First-principles data

Crystal & Space group & Functional & Result \\
\hline
CaPdUO6 & P-31c & r2SCAN & number of electrons in occupied 2p states per O atom 4.7; band center ε_2p − E_VBM of occupied O states -2.59 eV \\
RbCuPdF5 & Imma & r2SCAN & heat of formation -2.01 eV/atom \\